{"formula": "K2Cu2SnTe4", "sg": "Fmm2", "xc": "r²SCAN+rVV10", "magnetization M [μB per atom]": 0.0}
{"formula": "Bi10Se3", "sg": "R-3m", "xc": "HSE06+D3", "magnetization M [μB per atom]": 0.0}